Simulation summary

adsorbate-free Ir(111), surface Ir atom (bonded to 9 Ir, and to Cl and Al of the adsorbate; 0.1 Å above the adsorbate-free surface's top heavy atom) beside intact adsorbed AlMe2Cl, areal coverage of 0.98 per square nanometer
functional: PBEsol ΔSCF on r²SCAN+rVV10 geometries
remark: its lab check passed, but had no case like this; partly dissociated, with a bond stretched by over 18%
Ir 4f7/2 binding energy (referenced to the Fermi level, calibrated to one measured line): 60.58 eV
Ir 4f7/2 BE shift from the substrate signal: -0.22 eV